DFT results

r²SCAN, with independent particles gives HfTiAl (space group P-3m1) a film's extinction coefficient k at 365 nm of 2.92 and a film's refractive index n at 365 nm of 2.64.

r²SCAN predicts that MnFeGa (space group P4/nmm) has a largest atomic moment of 3.52 μB, a magnetisation of 1.72 T, a size of the spin polarisation at Fermi level of 2 % and a lead of parallel spins over the best other order of 6 meV per magnetic atom.

AMSET without the carriers' screening of phonons (r²SCAN's bands fitted to HSE06's, with spin-orbit coupling) predicts that LuZnPO (space group R-3m) has a mobility of holes at 900 K by AMSET of 10 cm²/(V s), a peak power factor with holes at 900 K by AMSET of 12.6 μW/(cm K²), a Seebeck coefficient with 10¹⁹ holes per cm³ at 900 K by AMSET of 443 μV/K, a peak figure of merit with holes at 900 K for an assumed lattice of 0.71, a mobility of holes at 900 K by AMSET along the second-best axis of 15 cm²/(V s) and a rate at which polar phonons scatter holes in the pure crystal at 900 K of 283.4 per ps.

r²SCAN predicts that InGa2AlO6 (space group P-1) has a bulk modulus of 170 GPa.

the Boltzmann equation for a metal (r²SCAN, scaled by Ziman's formula, with PBEsol's spin-orbit correction) gives Ba₂Ta₅O₉ (space group P4/mmm) a phonon-limited resistivity at 77 K by Ziman's formula in r2SCAN, with any correction for spin-orbit coupling of 2.24 μΩ cm.

GGA-PBEsol gives the (170) surface plane of CaCuIn₂ (space group Cmcm) a surface energy of 0.83 J/m2.

r²SCAN predicts that the (101) surface plane of Ti₃P (space group P4₂/n) has a surface energy of 2.11 J/m2.

PBEsol+DMFT at 600 K with no U on the anions gives zinc-blende CoO (space group F-43m) a photon energy at which an insulator's absorption reaches 5 per μm by DMFT of 2.8 eV, an absorption coefficient at 633 nm by DMFT of 2.6 per μm, a reflectance at 633 nm by DMFT of 12 %, a gap of the paramagnet in DMFT's optics of 1.0 eV and a solar absorptance of an insulator's 200 nm film by DMFT of 33 %.

HSE06+D3 gives Hf₂Se₃S₃ (space group Pm) (temperature: 300) a lattice thermal conductivity in its best direction at 300 K by the Boltzmann equation in HSE06 of 17.59 W/(m K), a mean lattice thermal conductivity with one isotope of each element at 300 K by the Boltzmann equation in HSE06 of 9.49 W/(m K), a share of the heat-carrying phonons' scattering that is by four-phonon collisions at 300 K by the Boltzmann equation in HSE06 of 6.6 %, a free path beyond which half of the heat is carried at 300 K by the Boltzmann equation in HSE06 of 66.3 nm, a lattice thermal conductivity along a at 300 K by the Boltzmann equation in HSE06 of 8.74 W/(m K) and a lattice thermal conductivity along b at 300 K by the Boltzmann equation in HSE06 of 17.59 W/(m K).

r²SCAN predicts that Mg₂CoGa₃ (space group Cmcm) has a formation energy of -0.18 eV/atom.

r²SCAN+U gives BaHo₂NiO₅ (space group Immm) (remark: without scattering by spins) a lattice thermal conductivity along a at 300 K by the Boltzmann equation in r2SCAN+U of 4.03 W/(m K), a lattice thermal conductivity along b at 300 K by the Boltzmann equation in r2SCAN+U of 3.58 W/(m K), a lattice thermal conductivity along c at 300 K by the Boltzmann equation in r2SCAN+U of 2.78 W/(m K), a lattice thermal conductivity in its best direction at 300 K by the Boltzmann equation in r2SCAN+U of 4.03 W/(m K) and a mean lattice thermal conductivity with one isotope of each element at 300 K by the Boltzmann equation in r2SCAN+U of 3.47 W/(m K).

HSE predicts that NaTa₃O₈ (space group Ibam) (temperature: 300) has a lattice thermal conductivity along c at 300 K by the Boltzmann equation in HSE06 of 2.69 W/(m K).

r²SCAN+U predicts that MgMnTiO₄ (space group P4₃22) has a shear modulus of 65 GPa and a Young's modulus of 172 GPa.

HSE predicts that SrYAgS₃ (space group C2/m) has a theoretical least direct gap of 1.78 eV.

anisotropic Eliashberg theory in r²SCAN predicts that Y₆Al₂N (space group Fm3̄m) has a superconducting temperature by anisotropic Eliashberg theory in r2SCAN, with any correction for spin-orbit coupling of 5.2 K.

r²SCAN gives Zr3CdO (space group Cmcm) a bulk modulus of 131 GPa.